With PET-MAD-S 1.6 (machine-learned potential), we obtain for AlMg2Sr in P4/mmm, no. 123 (fixed SrMg2Tl cell) (remark: doubtful: it relaxed to a cell whose proportions differ from the given one's by over 8%) a lowest Γ-point phonon frequency excluding acoustic modes (imaginary reported as negative) of 114.2 cm-1.
With SevenNet-0 (machine-learned potential), we obtain for Li2TaSbO6 in R-3 a lowest Γ-point phonon frequency excluding acoustic modes (imaginary reported as negative) of -45.53 cm-1.
With SevenNet-0 (machine-learned potential), we obtain for Ti3Sr2BaO9 in P-3m1, no. 164 a lowest Γ-point phonon frequency excluding acoustic modes (imaginary reported as negative) of -160.7 cm-1.
Calculations on Al2PAs in P3m1, no. 156 with GFN1-xTB (tight binding) yield a lowest Γ-point phonon frequency excluding acoustic modes (imaginary reported as negative) of 67.13 cm-1.
Calculations on Pd5Co2Pt in Pm, no. 6 with EAM (force field) yield a lowest Γ-point phonon frequency excluding acoustic modes (imaginary reported as negative) of 82.65 cm-1.
With DFT (PBEsol), we obtain for Al2InSb3 in P3m1, no. 156 (uniaxially strained by +0.5% along [0001]) a lowest Γ-point phonon frequency excluding acoustic modes (imaginary reported as negative) of 35.75 cm-1.
With DFT (PBE), we obtain for CuPd2Li in Fm-3m, no. 225 (remark: doubtful: differences from other cells or methods may come from unequal k-meshes, smearings or other settings) a lowest Γ-point phonon frequency excluding acoustic modes (imaginary reported as negative) of 138.2 cm-1.
With SevenNet-l3i5+D3(BJ) (machine-learned potential), we obtain for ZnCdO2 in R3m, no. 160 ((11-20) plane strained biaxially by +1%) a lowest Γ-point phonon frequency excluding acoustic modes (imaginary reported as negative) of 61.38 cm-1.
Calculations on titanium monoarsenide in Fm-3m, no. 225 ((001) plane strained biaxially by -3%) with DFT (PBE) yield a lowest Γ-point phonon frequency excluding acoustic modes (imaginary reported as negative) of 238.9 cm-1.
Calculations on wurtzite InSb in P63mc with DFT-LDA yield a lowest Γ-point phonon frequency excluding acoustic modes (imaginary reported as negative) of 29.77 cm-1.
With MACE-MPA-0 (machine-learned potential), we obtain for Al3LiGd in I4mm, no. 107 a lowest Γ-point phonon frequency excluding acoustic modes (imaginary reported as negative) of 111.2 cm-1.
Calculations on Cd3MnO4 in Pm-3m, no. 221 with DFT (PBE) (remark: not the ground state) yield a lowest Γ-point phonon frequency excluding acoustic modes (imaginary reported as negative) of -118.8 cm-1.
With rVV10, we obtain for MoWS2Te2 in P-6m2, no. 187 a lowest Γ-point phonon frequency excluding acoustic modes (imaginary reported as negative) of 24.27 cm-1.
As measured, Pb0.5Sr0.5TiO3 (alloy) has a refractive index of 2.27 (film, at 532 nm). Calculations on Ti2PbSrO6 in Pmm2, no. 25 ((100) plane strained biaxially by +0.8%) with DFT (PBEsol) yield a lowest Γ-point phonon frequency excluding acoustic modes (imaginary reported as negative) of 65.05 cm-1, an average high-frequency dielectric constant of 6.607 and a long-wavelength index of refraction (isotropic average) of 2.570.
Calculations on Ta2HfZnO8 in P2, no. 3 with MACE-MPA-0 (machine-learned potential) yield a lowest Γ-point phonon frequency excluding acoustic modes (imaginary reported as negative) of 86.35 cm-1.
Calculations on ZnCdSSe in Pmm2, no. 25 ((100) plane strained biaxially by +2.25%) with MACE-MPA-0 (machine-learned potential) yield a lowest Γ-point phonon frequency excluding acoustic modes (imaginary reported as negative) of 58.08 cm-1.
With DFT (PBEsol), we obtain for hafnium(IV) selenide in I4_1/amd, no. 141 a lowest Γ-point phonon frequency excluding acoustic modes (imaginary reported as negative) of -44.76 cm-1.
Calculations on HfZrN2 in P4/mmm (on the lattice of HfTiN2) with DFT (PBEsol) yield a lowest Γ-point phonon frequency excluding acoustic modes (imaginary reported as negative) of 195.7 cm-1.
Calculations on B2 MoW ((001) plane strained biaxially by -0.75%) with EAM (force field) yield a lowest Γ-point phonon frequency excluding acoustic modes (imaginary reported as negative) of 198.3 cm-1.
With DFT (PBEsol), we obtain for Zn2Na2SiSe in P4mm, no. 99 a lowest Γ-point phonon frequency excluding acoustic modes (imaginary reported as negative) of 37.61 cm-1.
With PET-OMat-S (machine-learned potential), we obtain for MoTeO4 in Cmmm a lowest Γ-point phonon frequency excluding acoustic modes (imaginary reported as negative) of -179.4 cm-1.
With DFT (PBE), we obtain for cubic perovskite cesium lead trifluoride a lowest Γ-point phonon frequency excluding acoustic modes (imaginary reported as negative) of -50.29 cm-1.
Calculations on an ultrathin sheet of MoWTe4 with r2SCAN meta-GGA yield a lowest Γ-point phonon frequency excluding acoustic modes (imaginary reported as negative) of 74.22 cm-1.
With PET-OMat-S (machine-learned potential), we obtain for VTaSi4 in P6_222, no. 180 a lowest Γ-point phonon frequency excluding acoustic modes (imaginary reported as negative) of 84.32 cm-1.